DFT results

Q: What does PBEsol give for Zn substituting for Au in Ag3AuSe2 (space group R32) (1 in 4)?
A: The substitution energy is 0.2 eV.

Q: What does HSE06 give for a substitutional Lu impurity at the Sr site ($\mathrm{Lu_{Sr}}$) in O4 Sn1 Sr2 (space group No. 138) (on 1 of 8 sublattice sites) (remark: doubtful: it includes the strain energy of another functional's geometry)?
A: The substitution energy is 0.5 eV.